compound	symmetry	system	theory	remark	total energy with respect to the C2/m-ordered phase [meV atom⁻¹]
YSc2In2N5	Cm	-	DFT-PBE	doubtful: it includes the strain energy of another functional's geometry	4.782
Pb2SSe	P-1	P-1 order	DFT-PBEsol	doubtful: it includes the strain energy of another functional's geometry	1.521